Computed values

1. TmCr(BO3)2 [R-3]: r²SCAN+U (remark: 4f moments left out; the magnetic order is undecided) maximum atomic magnetic moment μ_max 2.48 μB, μ_0M 0.35 T, FM stabilisation energy against the most favourable competing order 0.0 meV per magnetic atom
2. Au2BaP4 [No. 70]: r2SCAN modulus of elasticity in shear 16 GPa, Young's modulus 42 GPa
3. CrCs2Se2 [No. 72]: r2SCAN density 4.31 g/cm^3, E_coh 3.09 eV/atom
4. ZnLi2Cl4 [No. 121]: r²SCAN+rVV10 density 2.35 g/cm^3, energy relative to competing phases 21 meV/atom, E_coh 3.26 eV/atom
5. Zr5Sc2O13 [No. 1]: PBE enthalpy of formation -3.41 eV/atom
6. TcCoO3 [No. 148]: r²SCAN+U enthalpy of formation -1.55 eV/atom
7. OsNbHfB [No. 38]: r2SCAN volume per atom 14.3 Å3/atom
8. Fe2K3Cl9 [No. 164]: r²SCAN+U+rVV10 volume per atom 24.4 Å3/atom
9. Lu2O2(SO4) [C2/c]: PBE density 7.60 g/cm^3, energy relative to competing phases 35 meV/atom, E_coh 5.95 eV/atom
10. Mn4MgSe5 [No. 82]: HSE06 calculated direct band gap 3.28 eV, density 4.09 g/cm^3
11. α-CrF4 [P42/mnm]: r²SCAN+U maximum atomic magnetic moment μ_max 1.55 μB, μ_0M 0.00 T, FM stabilisation energy against the most favourable competing order -13 meV per magnetic atom
12. MoMnSCl3 [No. 15]: r²SCAN+U volume per atom 22.7 Å3/atom
13. LiSi2Sb3 [No. 44]: HSEsol density 4.39 g/cm^3, energy relative to competing phases 188 meV/atom
14. TaFeO4 [No. 13]: r²SCAN+U maximum atomic magnetic moment μ_max 4.00 μB, μ_0M 0.00 T, FM stabilisation energy against the most favourable competing order -23 meV per magnetic atom; vs lab value: TaFeO4 (P42/mnm): ordered moment = 2.96 μB (for Fe, 77 K)
15. P6S3 [No. 15]: r²SCAN+D4 density 2.06 g/cm^3, energy relative to competing phases 273 meV/atom
16. CrCsF3 [No. 15]: r²SCAN+U volume per atom 19.6 Å3/atom